Relaxed structures from a DFT study of the reaction O-H* + O-Ga(OH)2* → (O)2Ga(OH)* + H2O (condensation; following O-H* + GaMe3 → O-GaMe2* + CH4 and then O-GaMe2* + H2O → O-GaMe(OH)* + CH4 and then O-GaMe(OH)* + H2O → O-Ga(OH)2* + CH4; the grafted Ga is bonded to one O and one OH of the surface) on hydroxylated α-Al2O3(0001), with 15.3 bridging OH per nm²

They can include metastable forms, forms that only their symmetry keeps from distorting, and reference structures, such as a clean host or a free molecule. Many lattices were held, and may come from another functional. Learned potentials proposed many of the starting structures, and made any amorphous part.

A slab (49 Al, 1 Ga, 22 H and 86 O atoms), relaxed in r2SCAN+rVV10 with the first 35 atoms held:
158
Lattice="12.5758 0 0 -6.2879 10.891 0 0 0 22.5" pbc="T T F"
Al 0.001 0 6
Al 8.085 1.556 6
Al 3.594 3.112 6
Al -0.897 4.668 6
Al 7.187 6.224 6
Al 2.696 7.78 6
Al -1.796 9.335 6
O 11.002 0.59 6.137
O 1.299 1.069 6.137
O 3.871 1.453 6.137
O 6.511 2.146 6.137
O 9.383 2.625 6.137
O -0.621 3.009 6.137
O 2.019 3.702 6.137
O 4.892 4.181 6.137
O 7.464 4.565 6.137
O -2.472 5.258 6.137
O 0.401 5.737 6.137
O 2.972 6.121 6.137
O 5.612 6.814 6.137
O -4.091 7.293 6.137
O -1.519 7.677 6.137
O 1.121 8.369 6.137
O 3.994 8.848 6.137
O 6.565 9.233 6.137
O -3.37 9.925 6.137
O -0.498 10.404 6.137
O 2.074 10.788 6.137
Al 5.39 1.038 7.002
Al 0.899 2.594 7.002
Al 8.984 4.149 7.002
Al 4.492 5.705 7.002
Al 0.001 7.261 7.002
Al -4.49 8.817 7.002
Al 3.594 10.373 7.002
Al 2.695 0.518 7.28
Al 10.779 2.073 7.28
Al 6.29 3.629 7.279
Al 1.797 5.188 7.277
Al -2.693 6.744 7.278
Al 5.391 8.298 7.278
Al 0.898 9.855 7.279
O 4.272 0.072 8.284
O 6.785 0.561 8.278
O 9.599 0.932 8.279
O -0.217 1.62 8.282
O 2.293 2.112 8.281
O 5.104 2.489 8.283
O 7.871 3.177 8.281
O 10.384 3.667 8.28
O 0.612 4.04 8.277
O 3.379 4.73 8.276
O 5.892 5.225 8.276
O 8.705 5.597 8.276
O -1.116 6.292 8.275
O 1.398 6.785 8.272
O 4.213 7.156 8.271
O 6.973 7.843 8.279
O -3.093 8.341 8.275
O -0.285 8.715 8.274
O 2.48 9.404 8.276
O 4.99 9.893 8.276
O -4.776 10.267 8.279
Al -0.898 4.67 9.148
Al 7.196 6.219 9.146
Al 8.085 1.552 9.154
Al 3.591 3.109 9.158
Al 2.7 7.785 9.151
Al -1.796 9.338 9.153
Al 6.285 10.886 9.151
Al 5.381 1.045 9.615
Al 0.89 2.584 9.601
Al 8.987 4.144 9.611
Al 4.499 5.705 9.59
Al -0.004 7.272 9.602
Al -4.49 8.815 9.606
Al 3.586 10.367 9.613
O 0.208 5.624 10.438
O 2.977 6.35 10.419
O 8.356 0.125 10.46
O 11.183 0.468 10.471
O 1.098 0.958 10.472
O 3.857 1.694 10.479
O 6.692 2.04 10.469
O 9.201 2.518 10.472
O -0.609 3.218 10.485
O 2.192 3.598 10.459
O 4.698 4.086 10.468
O 7.468 4.788 10.458
O -2.277 5.136 10.463
O 5.803 6.691 10.463
O 8.314 7.183 10.457
O -1.519 7.909 10.454
O 1.303 8.262 10.452
O 3.799 8.735 10.464
O 6.557 9.443 10.454
O -3.188 9.817 10.464
O -0.69 10.307 10.467
Al 1.812 5.234 11.295
Al 2.683 0.524 11.374
Al 10.785 2.061 11.404
Al 6.285 3.636 11.386
Al -2.665 6.742 11.381
Al 5.384 8.274 11.381
Al 0.903 9.854 11.387
Al 8.061 1.58 11.724
Al 3.57 3.191 11.743
Al -0.903 4.675 11.722
Al 7.202 6.244 11.709
Al 2.639 7.773 11.739
Al -1.819 9.373 11.726
Al 6.239 10.849 11.721
H 4.378 6.327 12.485
O -4.771 10.435 12.547
O 4.038 0.015 12.621
O 6.938 0.446 12.605
O 9.599 1.101 12.568
O 2.364 2.05 12.605
O 5.098 2.666 12.576
O 7.654 3.105 12.626
O -2.006 3.54 12.619
H 8.407 3.722 12.647
O 3.147 4.672 12.63
O 6.057 5.132 12.599
O 8.738 5.761 12.558
O -1.287 6.209 12.6
O 1.544 6.639 12.596
H -0.505 6.794 12.624
O 4.226 7.293 12.576
O 6.783 7.758 12.606
O -2.926 8.221 12.612
H 7.532 8.378 12.62
O -0.276 8.896 12.554
O 2.274 9.309 12.622
O 5.105 9.717 12.586
H 3.04 9.91 12.644
H 4.792 0.632 12.654
O -0.461 1.446 12.673
H 1.041 3.407 12.663
O 0.65 4.295 12.65
H 0.39 1.885 12.788
H 7.321 0.157 13.438
H 6.444 4.849 13.432
H -2.512 7.928 13.429
H 5.409 9.39 13.437
H 9.775 1.338 13.479
H 2.708 1.781 13.464
H 5.279 2.941 13.475
H -1.63 3.313 13.474
H 8.908 6.015 13.466
H -0.062 9.064 13.472
H -4.567 10.555 13.474
Ga 2.019 5.423 13.896
H 3.843 7.099 14.054
O 3.403 6.67 14.875
H 4.097 6.153 15.299
O 1.371 4.711 15.416
H 1.606 5.25 16.176

A slab (49 Al, 1 Ga, 20 H and 85 O atoms), relaxed in r2SCAN+rVV10 with the first 35 atoms held:
155
Lattice="12.5758 0 0 -6.2879 10.891 0 0 0 22.5" pbc="T T F"
Al 0.001 0 6
Al 8.085 1.556 6
Al 3.594 3.112 6
Al -0.897 4.668 6
Al 7.187 6.224 6
Al 2.696 7.78 6
Al -1.796 9.335 6
O 11.002 0.59 6.137
O 1.299 1.069 6.137
O 3.871 1.453 6.137
O 6.511 2.146 6.137
O 9.383 2.625 6.137
O -0.621 3.009 6.137
O 2.019 3.702 6.137
O 4.892 4.181 6.137
O 7.464 4.565 6.137
O -2.472 5.258 6.137
O 0.401 5.737 6.137
O 2.972 6.121 6.137
O 5.612 6.814 6.137
O -4.091 7.293 6.137
O -1.519 7.677 6.137
O 1.121 8.369 6.137
O 3.994 8.848 6.137
O 6.565 9.233 6.137
O -3.37 9.925 6.137
O -0.498 10.404 6.137
O 2.074 10.788 6.137
Al 5.39 1.038 7.002
Al 0.899 2.594 7.002
Al 8.984 4.149 7.002
Al 4.492 5.705 7.002
Al 0.001 7.261 7.002
Al -4.49 8.817 7.002
Al 3.594 10.373 7.002
Al 2.694 0.518 7.279
Al 10.779 2.073 7.28
Al 6.292 3.63 7.278
Al 1.797 5.188 7.276
Al -2.695 6.743 7.276
Al 5.39 8.298 7.281
Al 0.901 9.855 7.278
O 4.276 0.07 8.28
O 6.789 0.559 8.277
O 9.601 0.93 8.277
O -0.214 1.62 8.279
O 2.297 2.116 8.28
O 5.111 2.49 8.281
O 7.87 3.176 8.28
O 10.378 3.668 8.274
O 0.616 4.043 8.28
O 3.381 4.73 8.279
O 5.89 5.223 8.281
O 8.7 5.598 8.277
O -1.123 6.294 8.266
O 1.4 6.785 8.274
O 4.211 7.153 8.278
O 6.971 7.844 8.28
O -3.095 8.34 8.275
O -0.286 8.715 8.275
O 2.48 9.401 8.28
O 4.991 9.892 8.279
O -4.774 10.267 8.277
Al 3.6 3.107 9.145
Al -0.913 4.668 9.148
Al 8.091 1.552 9.151
Al 7.193 6.222 9.153
Al 2.7 7.784 9.161
Al -1.802 9.339 9.15
Al 6.289 10.886 9.153
Al 5.395 1.034 9.61
Al 0.892 2.588 9.606
Al 8.981 4.146 9.613
Al 4.504 5.704 9.602
Al -0.015 7.286 9.587
Al -4.495 8.815 9.61
Al 3.595 10.365 9.614
O 0.172 5.642 10.401
O 2.979 6.324 10.445
O 8.364 0.116 10.461
O 11.191 0.476 10.466
O 1.118 0.965 10.464
O 3.869 1.679 10.458
O 6.7 2.031 10.465
O 9.2 2.515 10.465
O -0.618 3.231 10.458
O 2.22 3.601 10.466
O 4.699 4.082 10.49
O 7.462 4.786 10.463
O -2.288 5.132 10.471
O 5.802 6.698 10.466
O 8.301 7.183 10.462
O -1.526 7.903 10.453
O 1.308 8.246 10.46
O 3.803 8.729 10.471
O 6.565 9.456 10.462
O -3.186 9.813 10.464
O -0.681 10.295 10.462
Al 1.72 5.219 11.215
Al 2.698 0.512 11.387
Al 10.786 2.075 11.39
Al 6.303 3.624 11.391
Al -2.685 6.728 11.381
Al 5.388 8.294 11.39
Al 0.91 9.839 11.383
Al 12.556 0.021 11.723
Al 8.07 1.566 11.721
Al 3.587 3.114 11.718
Al -0.882 4.671 11.749
Al 7.17 6.243 11.721
Al -1.814 9.349 11.717
Al 2.657 7.752 11.766
O 6.948 0.43 12.606
H 4.83 0.592 12.642
O 9.612 1.099 12.565
O -0.414 1.545 12.623
O 2.461 2.002 12.611
O 5.131 2.636 12.556
O 7.67 3.091 12.625
O -2.019 3.551 12.624
O 0.675 4.249 12.565
O 6.047 5.104 12.614
O 8.712 5.762 12.565
O -1.302 6.218 12.608
O 1.584 6.59 12.582
H -0.551 6.84 12.606
O 4.233 7.303 12.565
O 6.769 7.764 12.623
O -2.938 8.215 12.602
H 7.524 8.378 12.645
O -0.271 8.867 12.557
O 2.271 9.301 12.629
O 5.142 9.776 12.606
H 3.036 9.902 12.649
O -4.764 10.437 12.565
O -2.216 10.872 12.621
H 0.326 2.18 12.658
H 8.427 3.704 12.653
O 3.263 4.599 12.79
H 3.999 5.249 12.767
H 7.349 0.141 13.43
H 2.853 1.705 13.437
H -1.599 3.26 13.44
H 6.447 4.82 13.441
H -2.541 7.93 13.429
H 5.525 9.492 13.441
H 9.778 1.358 13.471
H 5.299 2.87 13.469
H 8.876 6.026 13.472
H 4.379 7.548 13.48
H -0.095 9.117 13.464
H -4.603 10.693 13.474
Ga 1.676 5.198 13.767
O 1.86 5.105 15.537
H 1.191 5.612 16.005

A slab (49 Al, 1 Ga, 20 H and 85 O atoms), relaxed in r2SCAN+rVV10 with the first 35 atoms held:
155
Lattice="12.5758 0 0 -6.2879 10.891 0 0 0 22.5" pbc="T T F"
Al 0.001 0 6
Al 8.085 1.556 6
Al 3.594 3.112 6
Al -0.897 4.668 6
Al 7.187 6.224 6
Al 2.696 7.78 6
Al -1.796 9.335 6
O 11.002 0.59 6.137
O 1.299 1.069 6.137
O 3.871 1.453 6.137
O 6.511 2.146 6.137
O 9.383 2.625 6.137
O -0.621 3.009 6.137
O 2.019 3.702 6.137
O 4.892 4.181 6.137
O 7.464 4.565 6.137
O -2.472 5.258 6.137
O 0.401 5.737 6.137
O 2.972 6.121 6.137
O 5.612 6.814 6.137
O -4.091 7.293 6.137
O -1.519 7.677 6.137
O 1.121 8.369 6.137
O 3.994 8.848 6.137
O 6.565 9.233 6.137
O -3.37 9.925 6.137
O -0.498 10.404 6.137
O 2.074 10.788 6.137
Al 5.39 1.038 7.002
Al 0.899 2.594 7.002
Al 8.984 4.149 7.002
Al 4.492 5.705 7.002
Al 0.001 7.261 7.002
Al -4.49 8.817 7.002
Al 3.594 10.373 7.002
Al 2.694 0.518 7.279
Al 10.779 2.073 7.28
Al 6.292 3.63 7.278
Al 1.796 5.188 7.276
Al -2.695 6.743 7.277
Al 5.39 8.298 7.281
Al 0.9 9.855 7.278
O 4.276 0.07 8.28
O 6.788 0.559 8.277
O 9.601 0.931 8.277
O -0.214 1.62 8.279
O 2.297 2.117 8.28
O 5.111 2.49 8.281
O 7.869 3.176 8.28
O 10.379 3.668 8.275
O 0.616 4.043 8.28
O 3.381 4.73 8.279
O 5.89 5.224 8.281
O 8.7 5.598 8.277
O -1.122 6.293 8.266
O 1.4 6.785 8.274
O 4.211 7.154 8.278
O 6.971 7.845 8.28
O -3.096 8.341 8.275
O -0.286 8.715 8.275
O 2.481 9.402 8.279
O 4.991 9.892 8.278
O -4.774 10.268 8.278
Al 3.6 3.107 9.145
Al -0.913 4.668 9.148
Al 8.09 1.552 9.151
Al 7.193 6.223 9.153
Al 2.7 7.784 9.16
Al -1.802 9.338 9.151
Al -6.287 10.887 9.153
Al 5.394 1.034 9.61
Al 0.892 2.588 9.606
Al 8.981 4.146 9.612
Al 4.504 5.705 9.601
Al -0.014 7.285 9.588
Al -4.494 8.816 9.61
Al 3.594 10.366 9.614
O 0.174 5.641 10.404
O 2.98 6.325 10.443
O 8.363 0.117 10.46
O 11.191 0.477 10.466
O 1.118 0.966 10.465
O 3.869 1.68 10.459
O 6.699 2.031 10.465
O 9.199 2.515 10.465
O -0.618 3.231 10.46
O 2.218 3.601 10.468
O 4.698 4.083 10.489
O 7.461 4.786 10.463
O -2.288 5.133 10.47
O 5.802 6.699 10.465
O 8.301 7.183 10.462
O -1.527 7.903 10.452
O 1.31 8.247 10.456
O 3.804 8.731 10.47
O 6.565 9.457 10.462
O -3.186 9.813 10.465
O -0.682 10.294 10.463
Al 1.726 5.22 11.22
Al 2.699 0.512 11.386
Al 10.785 2.075 11.388
Al 6.301 3.625 11.391
Al -2.686 6.729 11.38
Al 5.389 8.295 11.389
Al 0.91 9.839 11.383
Al 12.556 0.022 11.723
Al 8.068 1.566 11.721
Al 3.585 3.117 11.718
Al -0.884 4.671 11.748
Al 7.169 6.244 11.721
Al -1.813 9.348 11.721
Al 2.658 7.755 11.762
O 6.943 0.431 12.602
H 4.835 0.588 12.643
O 9.611 1.098 12.563
O -0.415 1.546 12.624
O 2.463 2.003 12.615
O 5.127 2.643 12.559
O 7.669 3.091 12.626
O -2.024 3.551 12.621
O 0.667 4.25 12.577
O 6.046 5.106 12.613
O 8.711 5.763 12.565
O -1.305 6.217 12.607
O 1.584 6.596 12.579
H -0.554 6.84 12.604
O 4.233 7.305 12.564
O 6.769 7.765 12.622
O -2.938 8.215 12.603
H 7.525 8.379 12.644
O -0.267 8.862 12.551
O 2.27 9.303 12.627
O 5.143 9.777 12.607
H 3.034 9.906 12.649
O -4.764 10.439 12.565
O -2.215 10.873 12.622
H 0.325 2.18 12.656
H 8.425 3.704 12.652
H 3.987 5.265 12.75
O 3.25 4.614 12.773
H 7.329 0.141 13.433
H 2.871 1.697 13.431
H -1.605 3.256 13.435
H 6.445 4.823 13.441
H -2.543 7.93 13.431
H 5.528 9.49 13.44
H 9.776 1.353 13.471
H 5.297 2.88 13.471
H 8.875 6.028 13.471
H 4.376 7.554 13.478
H -0.065 9.051 13.467
H -4.602 10.694 13.474
Ga 1.66 5.215 13.771
O 1.822 5.231 15.544
H 1.055 4.855 15.985

A slab (49 Al, 1 Ga, 20 H and 85 O atoms), relaxed in r2SCAN+rVV10 with the first 35 atoms held:
155
Lattice="12.5758 0 0 -6.2879 10.891 0 0 0 22.5" pbc="T T F"
Al 0.001 0 6
Al 8.085 1.556 6
Al 3.594 3.112 6
Al -0.897 4.668 6
Al 7.187 6.224 6
Al 2.696 7.78 6
Al -1.796 9.335 6
O 11.002 0.59 6.137
O 1.299 1.069 6.137
O 3.871 1.453 6.137
O 6.511 2.146 6.137
O 9.383 2.625 6.137
O -0.621 3.009 6.137
O 2.019 3.702 6.137
O 4.892 4.181 6.137
O 7.464 4.565 6.137
O -2.472 5.258 6.137
O 0.401 5.737 6.137
O 2.972 6.121 6.137
O 5.612 6.814 6.137
O -4.091 7.293 6.137
O -1.519 7.677 6.137
O 1.121 8.369 6.137
O 3.994 8.848 6.137
O 6.565 9.233 6.137
O -3.37 9.925 6.137
O -0.498 10.404 6.137
O 2.074 10.788 6.137
Al 5.39 1.038 7.002
Al 0.899 2.594 7.002
Al 8.984 4.149 7.002
Al 4.492 5.705 7.002
Al 0.001 7.261 7.002
Al -4.49 8.817 7.002
Al 3.594 10.373 7.002
Al 2.694 0.518 7.279
Al 10.779 2.074 7.28
Al 6.292 3.63 7.279
Al 1.796 5.188 7.276
Al -2.695 6.743 7.277
Al 5.39 8.298 7.281
Al 0.9 9.855 7.278
O 4.276 0.07 8.279
O 6.789 0.56 8.277
O 9.6 0.931 8.278
O -0.214 1.62 8.279
O 2.296 2.116 8.278
O 5.111 2.49 8.28
O 7.87 3.176 8.28
O 10.379 3.668 8.275
O 0.616 4.043 8.279
O 3.381 4.73 8.279
O 5.89 5.224 8.281
O 8.7 5.598 8.277
O -1.121 6.294 8.267
O 1.4 6.786 8.275
O 4.21 7.154 8.279
O 6.971 7.844 8.28
O -3.095 8.34 8.275
O -0.285 8.715 8.276
O 2.48 9.402 8.28
O 4.991 9.892 8.279
O -4.774 10.267 8.277
Al 3.599 3.107 9.143
Al -0.912 4.668 9.149
Al -1.802 9.338 9.15
Al 8.091 1.553 9.152
Al 7.193 6.222 9.153
Al 2.699 7.785 9.163
Al 6.289 10.887 9.152
Al 5.394 1.035 9.609
Al 0.891 2.588 9.605
Al 8.982 4.147 9.613
Al 4.503 5.705 9.602
Al -0.014 7.284 9.589
Al -4.495 8.815 9.609
Al 3.594 10.366 9.615
O 0.178 5.641 10.406
O 2.978 6.326 10.448
O 8.363 0.117 10.462
O 11.19 0.477 10.466
O 1.117 0.964 10.463
O 3.869 1.678 10.457
O 6.699 2.032 10.466
O 9.2 2.516 10.466
O -0.618 3.232 10.458
O 2.219 3.598 10.462
O 4.699 4.081 10.487
O 7.461 4.787 10.463
O -2.286 5.133 10.47
O 5.802 6.699 10.465
O 8.302 7.183 10.462
O -1.526 7.904 10.453
O 1.307 8.247 10.463
O 3.802 8.731 10.471
O 6.564 9.456 10.461
O -3.186 9.813 10.463
O -0.682 10.297 10.462
Al 1.729 5.214 11.224
Al 2.696 0.512 11.386
Al 10.786 2.076 11.392
Al 6.301 3.626 11.391
Al -2.685 6.729 11.382
Al 5.388 8.295 11.388
Al 0.909 9.842 11.384
Al 12.555 0.022 11.722
Al 8.069 1.569 11.721
Al 3.585 3.112 11.712
Al -0.881 4.672 11.748
Al 7.17 6.244 11.721
Al -1.816 9.35 11.716
Al 2.655 7.755 11.768
O 6.946 0.433 12.607
H 4.828 0.594 12.642
O 9.611 1.101 12.566
O -0.415 1.545 12.622
O 2.459 2.003 12.61
O 5.126 2.643 12.559
O 7.668 3.093 12.625
O -2.019 3.553 12.623
O 0.674 4.248 12.569
O 6.045 5.107 12.613
O 8.712 5.762 12.564
O -1.303 6.219 12.608
O 1.58 6.599 12.595
H -0.552 6.842 12.611
O 4.233 7.303 12.564
O 6.768 7.765 12.623
O -2.939 8.216 12.601
H 7.523 8.379 12.645
O -0.273 8.872 12.558
O 2.271 9.305 12.631
O 5.142 9.775 12.606
H 3.036 9.907 12.648
O -4.765 10.438 12.565
O -2.217 10.873 12.62
H 0.325 2.18 12.66
H 8.424 3.707 12.651
H 3.982 5.261 12.74
O 3.244 4.612 12.754
H 7.349 0.148 13.432
H 2.852 1.707 13.436
H -1.604 3.27 13.443
H 6.443 4.822 13.441
H -2.544 7.931 13.43
H 5.532 9.491 13.438
H 9.779 1.361 13.472
H 5.287 2.88 13.473
H 8.882 6.015 13.472
H 4.389 7.553 13.476
H -0.108 9.144 13.462
H -4.603 10.693 13.474
Ga 1.661 5.203 13.772
O 1.797 5.053 15.542
H 1.638 5.887 15.992

A slab (49 Al, 1 Ga, 20 H and 85 O atoms), relaxed in r2SCAN+rVV10 with the first 35 atoms held:
155
Lattice="12.5758 0 0 -6.2879 10.891 0 0 0 22.5" pbc="T T F"
Al 0.001 0 6
Al 8.085 1.556 6
Al 3.594 3.112 6
Al -0.897 4.668 6
Al 7.187 6.224 6
Al 2.696 7.78 6
Al -1.796 9.335 6
O 11.002 0.59 6.137
O 1.299 1.069 6.137
O 3.871 1.453 6.137
O 6.511 2.146 6.137
O 9.383 2.625 6.137
O -0.621 3.009 6.137
O 2.019 3.702 6.137
O 4.892 4.181 6.137
O 7.464 4.565 6.137
O -2.472 5.258 6.137
O 0.401 5.737 6.137
O 2.972 6.121 6.137
O 5.612 6.814 6.137
O -4.091 7.293 6.137
O -1.519 7.677 6.137
O 1.121 8.369 6.137
O 3.994 8.848 6.137
O 6.565 9.233 6.137
O -3.37 9.925 6.137
O -0.498 10.404 6.137
O 2.074 10.788 6.137
Al 5.39 1.038 7.002
Al 0.899 2.594 7.002
Al 8.984 4.149 7.002
Al 4.492 5.705 7.002
Al 0.001 7.261 7.002
Al -4.49 8.817 7.002
Al 3.594 10.373 7.002
Al 2.694 0.518 7.279
Al 10.779 2.073 7.28
Al 6.291 3.63 7.278
Al 1.797 5.188 7.276
Al -2.695 6.743 7.277
Al 5.39 8.298 7.281
Al 0.901 9.855 7.278
O 4.276 0.07 8.28
O 6.789 0.559 8.277
O 9.601 0.93 8.277
O -0.214 1.62 8.279
O 2.297 2.117 8.28
O 5.111 2.49 8.281
O 7.87 3.176 8.28
O 10.379 3.668 8.274
O 0.616 4.043 8.28
O 3.381 4.73 8.279
O 5.89 5.223 8.282
O 8.7 5.598 8.278
O -1.123 6.294 8.266
O 1.4 6.785 8.274
O 4.211 7.153 8.278
O 6.971 7.844 8.28
O -3.095 8.34 8.275
O -0.286 8.715 8.275
O 2.481 9.402 8.279
O 4.991 9.892 8.279
O -4.774 10.268 8.277
Al 3.601 3.107 9.146
Al -0.914 4.668 9.148
Al 8.091 1.552 9.151
Al 7.193 6.222 9.153
Al 2.7 7.784 9.161
Al -1.802 9.339 9.151
Al -6.287 10.887 9.153
Al 5.395 1.034 9.61
Al 0.893 2.588 9.606
Al 8.981 4.146 9.613
Al 4.504 5.705 9.602
Al -0.015 7.286 9.587
Al -4.494 8.815 9.61
Al 3.595 10.365 9.614
O 0.171 5.642 10.401
O 2.979 6.324 10.444
O 8.364 0.116 10.46
O 11.191 0.476 10.466
O 1.118 0.965 10.464
O 3.869 1.679 10.459
O 6.701 2.031 10.464
O 9.2 2.515 10.465
O -0.618 3.231 10.459
O 2.22 3.602 10.468
O 4.699 4.082 10.491
O 7.462 4.786 10.463
O -2.288 5.132 10.471
O 5.802 6.698 10.466
O 8.301 7.183 10.462
O -1.526 7.903 10.453
O 1.309 8.246 10.458
O 3.803 8.73 10.471
O 6.565 9.457 10.462
O -3.186 9.813 10.464
O -0.682 10.294 10.462
Al 1.72 5.22 11.215
Al 2.698 0.512 11.387
Al 10.786 2.074 11.39
Al 6.303 3.624 11.391
Al -2.686 6.728 11.381
Al 5.389 8.294 11.391
Al 0.91 9.839 11.383
Al 12.557 0.021 11.723
Al 8.07 1.566 11.721
Al 3.587 3.115 11.719
Al -0.883 4.67 11.749
Al 7.17 6.243 11.721
Al -1.814 9.349 11.718
Al 2.658 7.752 11.765
O 6.946 0.43 12.604
H 4.832 0.591 12.642
O 9.612 1.098 12.564
O -0.414 1.545 12.623
O 2.461 2.002 12.612
O 5.132 2.636 12.555
O 7.67 3.09 12.626
O -2.02 3.55 12.624
O 0.674 4.25 12.567
O 6.047 5.104 12.614
O 8.712 5.762 12.566
O -1.302 6.218 12.608
O 1.585 6.59 12.58
H -0.551 6.84 12.604
O 4.234 7.304 12.565
O 6.77 7.764 12.623
O -2.938 8.215 12.602
H 7.525 8.378 12.645
O -0.269 8.865 12.554
O 2.27 9.3 12.629
O 5.143 9.776 12.606
H 3.035 9.903 12.649
O -4.764 10.438 12.565
O -2.215 10.872 12.621
H 0.326 2.18 12.658
H 8.427 3.703 12.654
O 3.264 4.6 12.794
H 4.001 5.25 12.769
H 7.342 0.14 13.431
H 2.855 1.705 13.437
H -1.598 3.256 13.438
H 6.446 4.82 13.442
H -2.542 7.93 13.43
H 5.526 9.492 13.441
H 9.778 1.356 13.471
H 5.305 2.864 13.469
H 8.874 6.028 13.471
H 4.378 7.55 13.479
H -0.083 9.093 13.465
H -4.604 10.695 13.474
Ga 1.676 5.2 13.768
O 1.862 5.121 15.539
H 1.095 5.462 16.007

A slab (49 Al, 1 Ga, 20 H and 85 O atoms), relaxed in r2SCAN+rVV10 with the first 35 atoms held:
155
Lattice="12.5758 0 0 -6.2879 10.891 0 0 0 22.5" pbc="T T F"
Al 0.001 0 6
Al 8.085 1.556 6
Al 3.594 3.112 6
Al -0.897 4.668 6
Al 7.187 6.224 6
Al 2.696 7.78 6
Al -1.796 9.335 6
O 11.002 0.59 6.137
O 1.299 1.069 6.137
O 3.871 1.453 6.137
O 6.511 2.146 6.137
O 9.383 2.625 6.137
O -0.621 3.009 6.137
O 2.019 3.702 6.137
O 4.892 4.181 6.137
O 7.464 4.565 6.137
O -2.472 5.258 6.137
O 0.401 5.737 6.137
O 2.972 6.121 6.137
O 5.612 6.814 6.137
O -4.091 7.293 6.137
O -1.519 7.677 6.137
O 1.121 8.369 6.137
O 3.994 8.848 6.137
O 6.565 9.233 6.137
O -3.37 9.925 6.137
O -0.498 10.404 6.137
O 2.074 10.788 6.137
Al 5.39 1.038 7.002
Al 0.899 2.594 7.002
Al 8.984 4.149 7.002
Al 4.492 5.705 7.002
Al 0.001 7.261 7.002
Al -4.49 8.817 7.002
Al 3.594 10.373 7.002
Al 2.694 0.521 7.278
Al 10.781 2.076 7.278
Al 6.288 3.632 7.278
Al 1.797 5.187 7.281
Al -2.695 6.74 7.279
Al 5.39 8.297 7.279
Al 0.9 9.854 7.277
O 4.279 0.066 8.28
O 6.787 0.557 8.279
O 9.601 0.932 8.272
O -0.215 1.623 8.277
O 2.296 2.114 8.275
O 5.106 2.486 8.277
O 7.868 3.178 8.277
O 10.38 3.672 8.276
O 0.613 4.044 8.277
O 3.377 4.735 8.277
O 5.889 5.227 8.274
O 8.698 5.599 8.276
O -1.116 6.293 8.284
O 1.395 6.784 8.28
O 4.208 7.156 8.277
O 6.973 7.845 8.28
O -3.092 8.335 8.279
O -0.285 8.712 8.278
O 2.479 9.4 8.28
O 4.992 9.894 8.276
O -4.773 10.266 8.276
Al 0.005 0.002 9.148
Al 8.091 1.559 9.142
Al 3.59 3.114 9.149
Al -1.796 9.332 9.136
Al -0.898 4.665 9.158
Al 7.186 6.219 9.154
Al 2.697 7.776 9.157
Al 5.386 1.043 9.604
Al 0.895 2.601 9.611
Al 8.979 4.153 9.607
Al 4.486 5.705 9.61
Al -0.005 7.25 9.608
Al -4.499 8.809 9.607
Al 3.603 10.368 9.599
O 8.373 0.131 10.443
O 11.187 0.475 10.46
O 1.108 0.965 10.459
O 3.868 1.673 10.458
O 6.696 2.03 10.464
O 9.194 2.52 10.459
O -0.628 3.229 10.463
O 2.204 3.591 10.463
O 4.707 4.071 10.455
O 7.458 4.787 10.458
O -2.292 5.143 10.463
O 0.205 5.622 10.464
O 2.966 6.344 10.458
O 5.799 6.701 10.46
O 8.302 7.184 10.469
O -1.514 7.908 10.488
O 1.284 8.27 10.467
O 3.799 8.74 10.463
O 6.563 9.457 10.459
O -3.19 9.822 10.45
O -0.679 10.297 10.475
Al 0.939 9.879 11.327
Al 2.684 0.527 11.38
Al 10.779 2.066 11.382
Al 6.286 3.631 11.383
Al 1.795 5.195 11.423
Al -2.693 6.722 11.416
Al 5.387 8.296 11.388
Al 12.549 0.015 11.717
Al 8.064 1.588 11.711
Al 3.574 3.134 11.711
Al -0.938 4.68 11.729
Al 7.155 6.245 11.723
Al 2.678 7.765 11.737
Al -1.856 9.365 11.682
O 4.234 7.318 12.545
O 6.957 0.421 12.602
H 4.801 0.631 12.626
O 9.596 1.086 12.557
O -0.428 1.534 12.623
O 2.446 1.996 12.599
H 0.322 2.156 12.64
O 5.115 2.639 12.556
O 7.657 3.096 12.623
O 10.517 3.53 12.601
H 8.411 3.713 12.645
O 0.61 4.213 12.574
O 3.164 4.626 12.62
O 6.034 5.104 12.605
O 8.685 5.761 12.567
O -1.359 6.177 12.631
O 1.587 6.652 12.607
O 6.761 7.771 12.621
O -2.958 8.237 12.589
H 7.517 8.384 12.632
O 2.256 9.311 12.605
O 5.132 9.78 12.599
H 3.022 9.913 12.647
O -4.769 10.438 12.561
O -2.214 10.874 12.618
H 3.879 5.279 12.693
O -0.313 8.932 12.671
Ga 0.014 7.117 13.325
H 7.432 0.138 13.391
H 2.834 1.726 13.436
H -1.666 3.263 13.437
H 6.435 4.822 13.432
H 5.507 9.485 13.434
H 9.771 1.355 13.46
H 5.272 2.914 13.461
H 0.9 4.383 13.472
H 8.906 5.941 13.481
H 4.378 7.478 13.478
H -2.723 8.042 13.5
H -0.282 9.491 13.46
H -4.619 10.714 13.466
O -0.163 7.43 15.101
H 0.685 7.453 15.552
